Computed values

r2SCAN meta-GGA gives intermetallic U2CuAuSn2 in P-6m2 (1:1 superlattice) a net magnetic moment of 1.0 μB per atom.
DFT (PBEsol) predicts that the praseodymium titanium germanide PrTiGe in P4/nmm has a net magnetic moment of 0.8 μB per atom.
PBEsol+SOC gives Ce2O3 in P-3m1 a net magnetic moment of 0.4 μB per atom.
PBEsol+SOC gives the gadolinium indium oxide Gd3InO in Pm-3m a net magnetic moment of 4.2 μB per atom.
WC gives intermetallic GdAl2 in P6/mmm a net magnetic moment of 2.4 μB per atom. Experiment gives GdAl2 (MgCu2 type, Fd-3m) a saturation moment per atom of 2.37 μB (single crystal, 4.2 K, induction magnetometry).
HSE06 hybrid DFT predicts that Fe6ScAlN in P4/mmm (2 + 2 superlattice) has a net magnetic moment of 1.3 μB per atom.
r2SCAN meta-GGA predicts that Y2Co4SiGe in C2/m (2 + 2 superlattice) has a net magnetic moment of 0.2 μB per atom.
HSE06 hybrid DFT predicts that the cesium nickel rhodium sulfide Cs2NiRhS4 in P2/m (3:3 superlattice) has a net magnetic moment of 0.1 μB per atom.
r2SCAN meta-GGA gives the lanthanum yttrium iron carbide LaYFe2C4 in P1 (2:2 superlattice) a net magnetic moment of 0.3 μB per atom.
DFT (PBEsol) predicts that intermetallic WCo4Pt in F-43m has a net magnetic moment of 0.4 μB per atom.